First-principles data

| formula | space group | case | functional | remark | result |
|---|---|---|---|---|---|
| the reaction MoO2Cl2* → MoO2Cl* + Cl* on Si-terminated Mo3Si(110) precovered with 11.8 O per nm² | - | 1.35 nm² cell | optB88-vdW//rev-vdW-DF2 | the same calculation in rev-vdW-DF2 missed its lab check on clean surfaces' barriers; the layer has a lower arrangement that the search missed; the surface itself rearranges; the layer rearranges into a higher form than its reference, and a lower one may exist | ΔΔE_TS (covered − clean, each vs. gas phase) 1.77 eV |
| gaseous TePh2⁺ | - | doublet, cation of: diphenyltellurium | ωB97X-D3(BJ) | - | Te Hirshfeld charge 0.57 e; Hirshfeld charge on each phenyl ligand 0.21 e; Hirshfeld Nα − Nβ for the Te atom 0.69; Hirshfeld spin population on each phenyl ligand 0.15 |
| clean monoclinic ZrO2(-111) surface | - | ligand transfer O* + BBr3 → O-BBr2* + Br*, which hands Br to a top Zr atom (originally bonded to 6 O), 1.33 nm² surface cell | RPBE//r2SCAN+rVV10 | not checked against measurements; a higher saddle may lie on the way; the ligand ends on another atom; the saddle covers only a later part of the step | barrier height measured from the adsorbed state 0.02 eV; transition-state energy relative to the separated reactants -1.44 eV |
| InGaZnO4 | P2/m, No. 10 | tungsten substitutional on gallium, Ga and Zn ordered in rows, charge +1, spin 1, about Cs symmetry, nucleus: O with 1 W at 2.03 Å and 3 In at 2.21 to 2.26 Å, 2.03 Å from the atom with the most spin | DD-PBE0 on HSE06 geometries | - | ¹⁷O isotropic hyperfine coupling constant 0.41 MHz; uniaxial hyperfine constant b of the oxygen-17 nucleus (A∥ = a + 2b) 3.09 MHz; ¹⁷O quadrupolar coupling constant CQ -0.91 MHz; local spin population from Voronoi analysis 0.100 electrons |